Compound	System	Functional	Remark	Result
H-Si(100) surface (2×1, 1 H on each dimer atom)	etch step (*Si)2(*SiH)SiBr + Br2(g) → (*Si)(*SiH)SiBr2 + *SiBr (Br2 breaking the Si-Si back bond), 1.18 nm² cell	r2SCAN+rVV10	-	zero-point energy correction to the adsorption energy prior to reaction 0.01 eV; vibrational zero-point correction to the product energy with respect to the infinitely separated reactants 0.02 eV
hydroxylated α-Al2O3(0001), with 15.3 bridging OH per nm²	reaction O-Ta(NtBu)(NEt2)2* + H2O → O-Ta(NtBu)(NEt2)(OH)* + HNEt2 (co-reactant's ligand exchange; following O-H* + Ta(NtBu)(NEt2)3 → O-Ta(NtBu)(NEt2)2* + HNEt2; the grafted Ta is bonded to one O and two OH of the surface), 1.37 nm² cell	r2SCAN+rVV10	includes a rearrangement of the surface	ZPE correction to the pre-reaction adsorption energy 0.10 eV
Ge(111) with one F bonded to every outermost Ge atom	etch step (*Ge)GeF3 + Br2(g) → *GeBr + GeBrF3(g) (Br2 breaking the last Ge-Ge back bond; once the site has reacted with 2 F2), 1.25 nm² cell	r2SCAN+rVV10	an adsorbed atom starts beneath the surface	ZPE correction to the adsorption energy before reaction 0.02 eV; zero-point energy correction to the reaction energy, from separated reactants to separated products 0.01 eV
(101) surface of α-cristobalite SiO2 with 4.9 Q³ silanols per nm²	reaction O-H* + ScCp3 → O-Sc(C5H5)2* + CpH (first ligand exchange), 1.63 nm² cell	r2SCAN+rVV10	a ligand has slipped in that state	ZPE correction to the pre-reaction adsorption energy -0.05 eV
β-Si3N4(0001) surface with 6.0 NH2/nm² and 6.0 NH/nm²	reaction N-SiH2(NHtBu)* + NH2 → N-SiH2(NH2)* + NHtBu (ligand's substitution by a radical; following N-H* + SiH2(NHtBu)2 → N-SiH2(NHtBu)* + tBuNH2; the grafted Si is bonded to one NH of the surface), 1.50 nm² cell	r2SCAN+rVV10	the surface has already gained unpaired spins	ZPE correction to the adsorption energy of the unreacted adsorbed state 0.11 eV
(110) MgF2 surface	ligand transfer F* + GeCl4 → Cl* + GeFCl3, which hands Cl to a top Mg atom (originally bonded to 5 F), 1.58 nm² cell	r2SCAN+rVV10	-	ZPE correction to the adsorption energy before reaction 0 eV
bare Co(0001)	reaction AlMe2(OiPr) → AlMe(OiPr)* + Me* (dissociative adsorption), 0.84 nm² cell	r2SCAN+rVV10	-	ZPE correction to the adsorption energy of the unreacted adsorbed state -0.01 eV; ΔE_ZPE of the product state, referenced to the separated reactants -0.03 eV
hydroxylated monoclinic HfO2 (-111) with terminal OH, bridging OH and H2O densities of 2.3, 2.3 and 2.3 nm⁻² respectively	reaction O-H* + ZnEt2 → O-ZnEt* + C2H6 (first ligand exchange), 1.31 nm² cell	r2SCAN+rVV10	-	ZPE correction to the adsorption energy of the unreacted adsorbed state 0.01 eV